First-principles data

## Mg₂Zn₃CdO₆ (Cm, #8)
SevenNet-0 (machine-learned potential) results
bulk modulus: 118 GPa

## BiSbSeTe₂ (R3m, #160), ultrathin sheet, 1 ML
hybrid DFT (HSE06) results
calculated smallest direct gap: 1.456 eV

## ZrTe2 (P-3m1), sheet, 2 layers
DFT-LDA results
density of states within about 0.2 eV of the Fermi level: 0.333 states/eV per atom

## TiNbRu2 (Fm-3m), (110) surface, 4.4 Å film
DFT (PBEsol) results
remark: doubtful
density of states within about 0.2 eV of the Fermi level: 0.896 states/eV per atom

## TaNbS₂F₄ (P4/mmm, #123), neutral interstitial Ta (Taᵢ), cell size N_atoms = 32
DFT (PBEsol) results
density of states within about 0.4 eV of the Fermi level: 0.485 states/eV per atom

## InF3 (R-3c), Zn substituting for In, 1 in 8
SevenNet-0 (machine-learned potential) results
substitution energy: 3.3 eV

## Au₅Sn (R32, #155), neutral Sn vacancy (VSn), cell size N_atoms = 24
DFT (PBE) results
remark: doubtful: the k-mesh, or the interpolation on it, may be too coarse
density of states within about 0.4 eV of the Fermi level: 0.346 states/eV per atom

## Y₄Sc₂In₂SN₇ (Cm, #8), close dopant pair
DFT-LDA results
remark: doubtful: it includes the strain energy of another functional's geometry
interaction energy of the pair (negative for attraction): -0.617 eV

## Be₂PI (R3m, #160), ultrathin sheet, 3-layer-thick film
hybrid DFT (HSE06) results
remark: doubtful: the gap is so narrow that the bands may be crossed or inverted
calculated smallest direct gap: 1.119 eV

## Li₂TaNbS₆ (R3, #146)
DFT (PBE) results
volume: 20 Å³/atom

## GeSi2O6 (C2), Al substituting for Si, 12.5% Al
DFT (PBE) results
lattice constant a: 8.859 Å
lattice constant b: 5.057 Å
lattice constant c: 5.592 Å
mean distance from the doped site to its 4 nearest neighbours: 1.753 Å
change in volume per atom: 2.172 %

## SrCa₂F₆ (I4/mmm, #139), (100) face, film thickness 3.9 Å
HSE06@PBE results
ionization energy: 9.0 eV

## WSSe (P3̄m1, #164), ultrathin sheet, 2-layer-thick film
r2SCAN+D3(BJ) results
mean distance to the nearest neighbour: 2.450 Å
height between the outermost atoms: 9.546 Å
mean spacing of the layers: 6.261 Å

## GaAlP₂ (Pmn2₁, #31)
DFT (PBEsol) results
density: 3.247 g/cm³
mean distance to the nearest neighbour: 2.359 Å
lattice constant a: 3.858 Å
lattice constant b: 7.720 Å
lattice constant c: 5.450 Å
mean distance from P to its 4 nearest neighbours: 2.362 Å

## Nb3CN2 (P-6m2)
DFT (PBE) results
remark: without LO-TO splitting
top optical phonon: 654 cm-1

## Ge₃Si₂C (P3m1, #156), (112̄0) face, film thickness 5.6 Å
DFT (PBEsol) results
work function: 4.6 eV